Simulation summary

- ZnO (P63mc), wurtzite structure, in tension along [0001], other stresses relaxed: HSE06 on r2SCAN geometries (remark: on a coarse k-mesh that may miss the band edges) E_g at σ_max(r2SCAN) 1.65 eV